{"compound": "OH-terminated α-cristobalite SiO2(101) with 4.9 single Si-OH groups per nm²", "system": "band of the antisymmetric C-H stretch of CH3 bonded to Al (2 modes per cell) at the reacting site after the step O-SiMe3* + AlMe2(OiPr) → O-AlMe(OiPr)* + SiMe4 (earlier: SiMe3(NMe2) binds at O-H and loses NMe2 as HNMe2), cell covering 1.6 square nanometres", "method": "r2SCAN+rVV10", "remark": "not checked against measurements; the product may have lower forms", "infrared intensity (per cell, field normal to the surface) [km/mol]": 6.6}
{"compound": "clean Si(111)(2×2) with adatoms", "system": "band of the rock of PH2 bonded to Si (one mode per cell) at the reacting site after the step PH3(g) → PH2* + H* (at an adatom and the nearest rest atom (bare Si and bare Si)), cell covering 1.5 square nanometres", "method": "r2SCAN+rVV10", "remark": "not checked against measurements; the product may have lower forms", "infrared intensity (per cell, field normal to the surface) [km/mol]": 0.0}
{"compound": "hydroxyl-covered (0001) face of alpha-Al2O3 with 15.3 bridged OH groups/nm²", "system": "band of the Al-O stretch of OH bonded to two Al (mixed with the bend of OH bonded to two Al; 2 modes per cell) at the reacting site before the step O-H* + O-Hf(OH)3* → (O)2Hf(OH)2* + H2O (earlier: HfCl4 binds at O-H and loses Cl as HCl, then H2O replaces the grafted group's Cl with OH, releasing HCl (three times)), cell covering 1.4 square nanometres", "method": "r2SCAN+rVV10", "remark": "not checked against measurements; less sure, as it couples to atoms that were held", "infrared intensity (per cell, field normal to the surface) [km/mol]": 7.4}
{"compound": "Mo(110) with O occupying threefold hollows at half-monolayer coverage, (2×1)", "system": "band of the in-plane vibration of H bonded to three Mo (mixed with the up-and-down vibration of H bonded to three Mo; the higher in wavenumber of 2 such; one mode per cell) at the reacting site after the step N2H4 → NHNH2* + H* (N2H4 dissociates at a bond to H), cell covering 1.1 square nanometres", "method": "DFT-PBEsol", "remark": "not checked against measurements; the product may have lower forms", "infrared intensity (per cell, field normal to the surface) [km/mol]": 0.5}
{"compound": "OH-terminated amorphous InGaZnO4 (6.9 OH nm⁻²)", "system": "band of the rock of SiH2 bonded to two O (mixed with the skeletal bend at SiH2 bonded to two O; one mode per cell) at the reacting site after the step O-SiH2(NEt2)* + H2O → O-SiH2(OH)* + HNEt2 (earlier: SiH2(NEt2)2 binds at O-H and loses NEt2 as HNEt2), cell covering 1.2 square nanometres", "method": "rev-vdW-DF2", "remark": "not checked against measurements; one small patch, and a learned potential made the glass; the product may have lower forms", "infrared intensity (per cell, field normal to the surface) [km/mol]": 39}
{"compound": "aminated monoclinic HfO2(001), with 3.8 bridging NH2 and 3.8 bridging OH per nm²", "system": "band of the antisymmetric Hf-O stretch of OH bonded to two Hf (mixed with the antisymmetric Hf-N stretch of NH bonded to three Hf; one mode per cell) at the reacting site after the step N-H* + HfCl4 → N-HfCl3* + HCl, 1.1 nm² cell", "method": "DFT-PBEsol", "remark": "not checked against measurements; the product may have lower forms; less sure, as it couples to atoms that were held", "infrared intensity (per cell, field normal to the surface) [km/mol]": 2.0}
{"compound": "clean Ge(001)-2×1", "system": "band of the rock of BH2 bonded to two Ge (mixed with the bend of GeH bonded to B and two Ge; one mode per cell) at the reacting site after the step BH3(g) → BH2* + H* (at the two atoms of one dimer (bare Ge and bare Ge)), 2.6 nm² cell", "method": "DFT-PBEsol", "remark": "not checked against measurements; other bonds also changed, which the equation doesn't show; the product may have lower forms; rough, from few k-points", "infrared intensity (per cell, summed over both in-plane directions) [km/mol]": 1300}
{"compound": "β-Si3N4(0001) (NH2: 6.0 nm⁻², NH: 6.0 nm⁻²)", "system": "band of the C-H stretch of CH2 bonded to two C (the lower in wavenumber of 2 such; one mode per cell) at the reacting site after the step Ru(chd)(CO)3 → Ru(chd)(CO)2* + CO (chd = 1,3-cyclohexadiene), cell covering 1.5 square nanometres", "method": "r2SCAN+rVV10", "remark": "not checked against measurements; the product may have lower forms", "infrared intensity (per cell, field normal to the surface) [km/mol]": 0.6}